Calculated properties

Within r2SCAN, the (100) surface plane of monoclinic KAgF₅ (C2/m, No. 12) (12.7 Å thick film) is found to have a work function Φ of 8.90 eV.
The (100) surface plane of tetragonal Hf₂Rh₂In (P4/mbm, No. 127) (3.8 Å thick film) was studied in r2SCAN, where its work function Φ equals 4.23 eV.
Within HISS, a slab model of the (001) surface of TaV₅W₆ (film thickness ~13 Å, {110}-oriented with respect to the parent cubic axes, Nb in place of the outermost V) is found to have a work function Φ of 5.07 eV.
Within r2SCAN+SOC, the (110) surface plane of tetragonal Y₂SbTe (P4/mmm, No. 123) (12.2 Å thick film) is found to have a work function Φ of 3.18 eV.
The (010) surface of PdAgS4 (P2/c) (11.6 Å film) was studied in HISS, where its work function Φ equals 5.83 eV.
Within PBEsol, a slab model of the (100) surface of Rh₅Ge₃ (roughly 14 Å in thickness, outermost Rh sites occupied by Pt) is found to have a work function Φ of 4.86 eV.
A (100) film of Y2Au2Pb (about 8 Å thick, with Cu for the outermost Au) was studied in r2SCAN, where its work function Φ equals 3.46 eV.
The (100) surface plane of tetragonal MgSc₂Ge₂ (P4/mbm, No. 127) (13.9 Å thick film) was studied in LDA, where its work function Φ equals 3.37 eV.
Within r2SCAN, the (010) surface of ScTa2Ru (Immm) (6.7 Å film) is found to have a work function Φ of 4.45 eV.
Within AM05, the (10-10) surface plane of trigonal LiRhSe₂ (P-3m1, No. 164) (16.3 Å thick film) is found to have a work function Φ of 4.95 eV.
Within PBEsol, the (10-10) surface plane of hexagonal Zr₃Ti₃SiAs₂ (P-62m, No. 189) (6.0 Å thick film) is found to have a work function Φ of 3.63 eV.
Within r2SCAN, the (110) surface plane of cubic RuPdAs (F-43m, No. 216) (8.1 Å thick film) is found to have a work function Φ of 4.66 eV.
Within PBEsol, the (110) surface of MgSc2Zn (P4/mmm) (4.7 Å film) is found to have a work function Φ of 3.53 eV.
Within PBEsol, the (0001) surface plane of rhombohedral Pd₃AuBi₆Sb₂ (R-3, No. 148) (4.0 Å thick film) (remark: doubtful: the cells may differ in a second way, such as a distortion that only some of them made, so their differences needn't come from the stated change) is found to have a work function Φ of 3.95 eV.
The (100) surface plane of tetragonal PdCo₂Ge₂ (P4/mbm, No. 127) (6.8 Å thick film) was studied in HSE06 (remark: doubtful), where its work function Φ equals 4.64 eV.
Within TASK, the (11-20) surface plane of rhombohedral RbIrTe₂ (R-3m, No. 166) (4.1 Å thick film) (remark: doubtful) is found to have a work function Φ of 3.16 eV.
The (101) surface plane of tetragonal InGa₂Te₄ (I-42m, No. 121) (16.3 Å thick film) was studied in rev-vdW-DF2, where its work function Φ equals 5.22 eV.
The (110) surface of VCo8 (I4/mmm) (10.4 Å film) was studied in PBEsol (remark: doubtful), where its work function Φ equals 4.74 eV.
The (110) surface plane of tetragonal V₅Cr₃ (P4/mmm, No. 123) (10.2 Å thick film) was studied in HSE06, where its work function Φ equals 4.93 eV.
The (11-20) surface plane of rhombohedral Ag₆InAl (R-3, No. 148) (7.6 Å thick film) was studied in SOGGA, where its work function Φ equals 4.31 eV.
The (111) surface plane of cubic PdIn₂ (Fm-3m, No. 225) (18.3 Å thick film) was studied in PBEsol, where its work function Φ equals 4.10 eV.
Within HSE12s, a (10-10) film of Ti4Nb3Pt2 (about 8 Å thick (on the ordered crystal's own axes), with Pd for the outermost Pt) (remark: doubtful: this k-mesh is coarse for a metal) is found to have a work function Φ of 3.80 eV.
Within LDA, the (100) surface of Ba2IrO4 (I4/mmm) (8.0 Å film) is found to have a work function Φ of 3.06 eV.
Within BEEF-vdW, the (100) surface plane of tetragonal CaPtCuGa₂ (I-4m2, No. 119) (8.2 Å thick film) is found to have a work function Φ of 3.85 eV.
The (001) surface plane of orthorhombic SrMg₂Rh (Cmcm, No. 63) (4.0 Å thick film) was studied in PBEsol (remark: doubtful), where its work function Φ equals 3.36 eV.
The (110) surface plane of tetragonal V₅RuFe₄ (P4/mmm, No. 123) (8.1 Å thick film) was studied in r2SCAN (remark: doubtful), where its work function Φ equals 4.59 eV.
Within vdW-DF3-opt1, a slab model of the (001) surface of InSn₂ (roughly 7 Å in thickness, outermost Sn sites occupied by Sb) is found to have a work function Φ of 4.67 eV.
Within optB86b-vdW, the (10-10) surface of TiCu2 (P6/mmm) (14.5 Å film) is found to have a work function Φ of 4.91 eV.
Within SCAN+rVV10, the (10-11) surface of Co2AuSn4 (R-3m) (10.7 Å film) is found to have a work function Φ of 4.51 eV.
The (010) surface plane of orthorhombic CaNi₂P₄ (Fddd, No. 70) (11.5 Å thick film) was studied in PBEsol, where its work function Φ equals 4.00 eV.
Within MS-B86bl, the (11-20) surface plane of hexagonal SrAuAs (P-6m2, No. 187) (11.0 Å thick film) is found to have a work function Φ of 3.40 eV.
The (010) surface plane of orthorhombic YPd₆Zn₅ (Cmmm, No. 65) (12.3 Å thick film) was studied in PBEsol, where its work function Φ equals 4.49 eV.